Computed values

formula & space group & system & theory & remark & result \\
\hline
zinc blende GaP & #216 & phosphorus self-interstitial (P$_{i}$), ground-state configuration in each charge state & HSE06 & it may have changed its form; a charge isn't stable at this strain; not checked against measurements & charge transition level ε(0/-1) relative to the VBM at +2% biaxial strain in the (001) plane, most favorable defect orientation 1.047 eV \\
zinc blende Si$_{0.5}$Ge$_{0.5}$ & - & substitutional zinc impurity at the silicon site (Zn$_{Si}$), ordered phase of the alloy, minimum-energy defect configuration at each q & HSE06 & a charge isn't stable at this strain; not checked against measurements & charge transition level ε(0/-1) relative to the VBM at +2% biaxial strain in the (001) plane, most favorable defect orientation -0.025 eV \\
diamond cubic Si & - & nitrogen–oxygen defect pair (N$_{Si}$–O$_{i}$), ground-state configuration in each charge state & HSE06 & a charge isn't stable at this strain & charge transition level ε(0/-1) relative to the VBM at +2% biaxial strain in the (001) plane, most favorable defect orientation 0.827 eV \\
MgO & Fm-3m & Li on Mg's site next to a vacancy of Mg, in its lowest form at each charge & HSE06 & the pair may not be bound; the supercell may bias an open shell's anisotropy; a charge isn't stable at this strain; not checked against measurements & charge transition level ε(-1/-2) relative to the VBM at +2% biaxial strain in the (001) plane, most favorable defect orientation 1.208 eV \\
3C-SiC & F-43m & B on C's site next to B on C's site, in its lowest form at each charge & HSE06 & a charge isn't stable at this strain; not checked against measurements & charge transition level ε(+1/0) relative to the VBM at +2% biaxial strain in the (001) plane, most favorable defect orientation -0.038 eV; ε(+1/0) − E$_{VBM}$ for the lowest-energy orientation under [110] uniaxial stress at -1% strain -0.027 eV \\